Computed values

Task: estimate the r2SCAN+D3(BJ) result for ordered Al2S1.5Se1.5 in #10 (remark: doubtful).
Answer: hole conductivity effective mass (directional harmonic mean) 0.541 mₑ

Task: estimate the r2SCAN meta-GGA result for a two-dimensional (2D) nanosheet of SnS (-0.75% biaxial strain in its plane) (remark: doubtful: it relaxed to a cell whose proportions differ from the given one's by over 8%).
Answer: hole conductivity effective mass (directional harmonic mean) 0.879 mₑ, E(ε) − E(0) 0.694 meV/atom and average in-plane stress σ2D (+ tensile, − compressive) -0.334 N/m

Q: What does GGA-PBEsol give for ordered Sn0.25Ge0.75O2 in #3 (+1% uniaxial strain along [001]) (remark: doubtful)?
A: The hole conductivity effective mass (directional harmonic mean) is 2.039 mₑ.

Task: estimate the GGA-PBEsol result for Zr2GeSiO8 in I-4 (remark: doubtful).
Answer: hole conductivity effective mass (directional harmonic mean) 1.486 mₑ